Computed values

According to r2SCAN with a full core hole, an O atom (neighbours Ga at 1.83 Å (which has 4 O), Ga at 2.01 Å (5 O), In at 2.24 Å (5 O); 3.27 Å from the defect) at an O vacancy (charge 0; the missing O was bonded to 2 In and 2 Ga; nearest metals In at 2.0 Å, In at 2.0 Å, Ga at 2.1 Å, Ga at 2.5 Å and Ga at 3.1 Å) in amorphous In-Ga mixed oxide with a molar In-to-Ga ratio of 1:5 (broadening of 1 eV, energy axis shifted so the ZnO peak matches experiment) (remark: such values missed their lab check; a learned potential made the glass) has an onset energy of the oxygen K-edge NEXAFS spectrum at the 0.25 Mb level of 531.72 eV, a center of mass of the O K-edge XAS spectrum between 528 and 548 eV of 538.51 eV, an O K-edge NEXAFS peak position (1st of 2) of 534.2 eV and an E_peak (O K-edge XAS, 2nd of 2 peaks) of 540.5 eV.

At the LAK with a full core hole on r2SCAN geometries level, an O atom (of a hydroxyl; neighbours Ga at 1.85 Å (which has 4 O), In at 2.16 Å (5 O); H at 0.990 Å; 0.99 Å from the defect) at interstitial H (charge +1; as a hydroxyl; nearest metals Ga at 2.4 Å, Ga at 2.6 Å, In at 2.8 Å, Zn at 3.1 Å and In at 3.3 Å) in amorphous In-Ga-Zn-O (In:Ga:Zn = 1:1:2) (broadening of 1 eV, energy axis shifted so the ZnO peak matches experiment) (remark: such values missed their lab check; a learned potential made the glass) shows an onset energy of the oxygen K-edge NEXAFS spectrum at the 0.25 Mb level of 533.67 eV, a center of mass of the O K-edge XAS spectrum between 528 and 548 eV of 539.42 eV, an O K-edge NEXAFS peak position (1st of 2) of 535.2 eV and an E_peak (O K-edge XAS, 2nd of 2 peaks) of 539.0 eV.

According to r2SCAN with a full core hole, an O atom (neighbours In at 2.05 Å (which has 6 O), In at 2.12 Å (6 O), In at 2.17 Å (6 O), In at 2.65 Å (5 O); 2.75 Å from the defect) at an O vacancy (charge 0; the missing O was bonded to 2 In and 1 Ga; nearest metals In at 1.6 Å, Ga at 1.7 Å, In at 2.6 Å, In at 3.3 Å and In at 3.6 Å) in amorphous In-Ga mixed oxide with a molar In-to-Ga ratio of 2:1 (broadening of 1 eV, energy axis shifted so the ZnO peak matches experiment) (remark: such values missed their lab check; a learned potential made the glass) has an onset energy of the oxygen K-edge NEXAFS spectrum at the 0.25 Mb level of 531.16 eV, a center of mass of the O K-edge XAS spectrum between 528 and 548 eV of 538.17 eV, an O K-edge NEXAFS peak position (1st of 3) of 533.8 eV, an E_peak (O K-edge XAS, 2nd of 3 peaks) of 536.7 eV and an O K-edge absorption peak energy (3rd of 3 peaks) of 539.4 eV.

At the r2SCAN with a full core hole level, a hydroxyl's O at interstitial H (charge +1) in amorphous InGaZnO4 (remark: such values missed their lab check; a learned potential made the glass; some sites aren't minima in HSE06; some sites include a lasting rearrangement of the glass) shows an O K-edge XANES onset at 0.25 Mb (mean of the 12 sites with 1 In and 2 Zn nearest neighbours, broadened by 1 eV, energy scale aligned to the measured ZnO peak) of 533.68 eV, a mean O K-edge centroid energy for 66 sites (528–548 eV window, 1 eV broadening, calibrated against the experimental ZnO peak) of 539.43 eV, an O K-edge absorption centroid (528–548 eV, 1 eV broadening, calibrated to the measured ZnO peak, minimum over 66 sites) of 538.96 eV, a highest O K-edge XAS centroid among 66 sites (528–548 eV window, 1 eV broadening, aligned to the experimental peak of ZnO) of 540.09 eV and a 1σ scatter in the centre of gravity of the oxygen K-edge absorption among 66 sites of 0.24 eV.